DFT results

Meep, on r²SCAN+rVV10 run on Ru4GaGe3 in R3, #146, gap: HSE06, wavelength: 193, period: 100, width: 30, height: 150 finished: wire-grid extinction ratio at 193 nm = 27.8 dB, wire-grid transmittance at 193 nm = 31 %
Meep, on r²SCAN+rVV10 with the gap of HSE06 run on Ba2OSe in P3_121, #152 finished: wire-grid extinction ratio at 193 nm = 31.4 dB, wire-grid transmittance at 193 nm = 28 %
Meep, on r²SCAN with the gap of HSE06 run on Ba2Y2O5 in C2/m, #12 finished: wire-grid extinction ratio at 193 nm = 11.6 dB, wire-grid transmittance at 193 nm = 45 %
Meep, on r²SCAN with the gap of HSE06 run on Ba2GeS4 in Pnma, #62 finished: wire-grid extinction ratio at 193 nm = 36.2 dB, wire-grid transmittance at 193 nm = 21 %
Meep, on r²SCAN run on MgAu2O4 in I4_1, #80, gap: own, wavelength: 193, period: 100, width: 30, height: 150 finished: wire-grid extinction ratio at 193 nm = 23.2 dB, wire-grid transmittance at 193 nm = 27 %
an index that was given by hand run on stibiotantalite (TaSbO4), gap: HSE06, wavelength: 193, period: 100, width: 30, height: 150 (remark: with an index that was given by hand) finished: wire-grid extinction ratio at 193 nm = 62.9 dB, wire-grid transmittance at 193 nm = 28 %, film's refractive index n at 193 nm = 2.21, film's extinction coefficient k at 193 nm = 1.18
Meep, on r²SCAN with the gap of HSE06 run on Y2AlTeSeBr3Cl2 in C2/c, #15 finished: wire-grid extinction ratio at 193 nm = 51.2 dB, wire-grid transmittance at 193 nm = 28 %
Meep, on r²SCAN+rVV10 with the gap of HSE06 run on In4GaN5 in Pna2_1, #33 finished: wire-grid extinction ratio at 193 nm = 44.5 dB, wire-grid transmittance at 193 nm = 27 %
Meep, on r²SCAN with the gap of HSE06 run on CaDyTiNbO4N2 in P21 finished: wire-grid extinction ratio at 193 nm = 48.1 dB, wire-grid transmittance at 193 nm = 27 %
Meep, on r²SCAN+U with the gap of HSE06 run on CuTiO3 in Imm2, #44 finished: wire-grid extinction ratio at 193 nm = 27.2 dB, wire-grid transmittance at 193 nm = 28 %
Meep, on r²SCAN+rVV10 with the gap of G0W0 from r²SCAN run on ZnSb2O4 in P42/mbc, gap: G0W0, wavelength: 193, period: 100, width: 30, height: 150 finished: wire-grid extinction ratio at 193 nm = 39.9 dB, wire-grid transmittance at 193 nm = 26 %
Meep, on r²SCAN+rVV10 with the gap of HSE06 run on tetragonal Na3PS4 in P-42_1c, #114 finished: wire-grid extinction ratio at 193 nm = 36.1 dB, wire-grid transmittance at 193 nm = 23 %